When TiZnBi (I4/mmm) is calculated with DFT-LDA, the N(E) within ~0.2 eV of EF is 0.645 states/eV per atom.
We ran G0W0+BSE on rhombohedral Al3ScMg2O8 (No. 166) and found that its EB of the lowest-lying direct exciton is 0.888 eV, its lowest bright exciton energy is 6.451 eV and its refractive index n at 589 nm with electron-hole interaction is 1.814.
We ran MACE-MPA-0 (machine-learned potential) on TiVO4 (Pnc2) and found that its volume is 10 Å3/atom.
We ran EAM (force field) on Fe7Al2 (P-3m1) and found that its volume is 12 Å3/atom.
We ran r2SCAN meta-GGA on tetragonal AlWNbTi (No. 139) and found that its volume is 16 Å3/atom.
When tetragonal Cu2NiPt (No. 123) is calculated with WC, the N(E) within ~0.4 eV of EF is 1.383 states/eV per atom.
When monoclinic TlRbTeSe4 (No. 8) (in the KTlTeSe4 lattice) is calculated with HSE06 hybrid DFT, the computed direct gap Eg,dir is 1.550 eV.
When Zr4C3N (P4/mmm) is calculated with rSCAN, the N(E) within ~0.2 eV of EF is 0.193 states/eV per atom.